hydroxylated α-Al2O3 (0001) facet with bridge-bonded OH at a surface concentration of 15.3/nm², surface O atom (bonded to H and 2 Al, and to Al of the adsorbate; donating 2 H bonds to O; level with the adsorbate-free surface's top heavy atom; one of 3 alike) beside intact adsorbed AlBr3, coverage 0.73 per nm² by r2SCAN on r2SCAN+rVV10 geometries => Bader charge of O (ground state) -1.55 e, Bader charge of O (with the core hole, counting its charge) -0.98 e, range of the initial-state O 1s shifts over the like atoms (highest less lowest) 0.16 eV
bixbyite In2O3 (space group Ia-3, #206), Al substituting for In next to C substituting for O (Al_In–C_O), charge +2, on the In site with 6 O at 2.13 to 2.23 Å by r2SCAN => Bader charge of O (one atom 4.0 Å from the defect's centre) -1.29 e
beta-Ga2O3, In substituting for Ga (In_Ga), charge 0, on the Ga site with 6 O at 1.94 to 2.07 Å by r2SCAN => Bader charge of O (mean over 3 atoms 2.1 Å from the defect's centre) -1.29 e, Bader charge of O (mean over 3 atoms 2.2 Å from the defect's centre) -1.31 e, Bader charge of Ga (mean over 2 atoms 3.1 Å from the defect's centre) 2.00 e, Bader charge of Ga (mean over 2 atoms 3.2 Å from the defect's centre) 2.00 e, Bader charge of Ga (mean over 3 atoms 3.3 Å from the defect's centre) 1.91 e, Bader charge of O (one atom 3.3 Å from the defect's centre) -1.30 e
m-HfO2, interstitial B atom (B_i), charge +1 by r2SCAN => Bader charge of O (mean over 2 atoms 1.4 Å from the defect's centre) -1.50 e, Bader charge of Hf (one atom 2.4 Å from the defect's centre) 2.54 e, Bader charge of O (one atom 2.5 Å from the defect's centre) -1.33 e, Bader charge of O (one atom 2.6 Å from the defect's centre, the lower in value of 2 sorts there) -1.36 e, Bader charge of O (one atom 2.6 Å from the defect's centre, the higher in value of 2 sorts there) -1.28 e, Bader charge of Hf (one atom 2.6 Å from the defect's centre) 2.62 e
hydroxylated MgO(111), with 13.1 bridging OH per nm², surface O atom (bonded to H, and to O of the adsorbate; donating an H bond to O; 1.4 Å above the adsorbate-free surface's top heavy atom) beside reacted atomic O (turned into HO2 (with OH from the slab, on Mg)), coverage 1.09 per nm² by r2SCAN on r2SCAN+rVV10 geometries (remark: other products may be lower) => Bader charge of O (ground state) -0.71 e
AlN (space group P63mc), O on N's site at the inversion domain boundary of the type IDB* on (10-10), charge +1 by r2SCAN => Bader charge of O (on the site nearest the fault plane) -1.79 e, distance from O to its nearest atom (on the site nearest the fault plane) 1.925 Å, Bader charge of O (far from the fault) -1.80 e, distance from O to its nearest atom (far from the fault) 1.954 Å
quartz (SiO2) (space group P3221, #154), Ag substituting for Si (Ag_Si), charge -1 by r2SCAN => Bader charge of O (one atom 4.0 Å from the defect's centre) -1.62 e
monoclinic ZrO2, F substituting for O (F_O), charge +1, on the O site with 3 Zr at 2.05 to 2.16 Å by r2SCAN => Bader charge of O (one atom 4.1 Å from the defect's centre) -1.35 e, Bader charge of O (mean over 2 atoms 4.3 Å from the defect's centre) -1.35 e